a shorted capacitor of tetragonal (P4mm) BaTiO3 (001) on SrO-ended SrRuO3(001) and under Al(001), 17 cation planes thick, ending in TiO2, cubic perovskite SrRuO3 and fcc Al strained to fit the film, abrupt single-domain model, polarized away from the top interface, reached by spontaneous reversal from the opposite polarity, at the interface that the polarization points toward; r2SCAN+rVV10 (remark: not checked against measurements; an electrode reconstructed); number of contacts per unit area between film Ti and electrode Sr atoms: 25.4 per nm²; shortest distance from a film titanium atom to an electrode strontium atom: 3.41 Å; average Ti(film)–Sr(electrode) bond length: 3.41 Å; number of contacts per unit area between film Ba and electrode Sr atoms: 6.4 per nm²; shortest distance from a film barium atom to an electrode strontium atom: 4.01 Å; average Ba(film)–Sr(electrode) bond length: 4.01 Å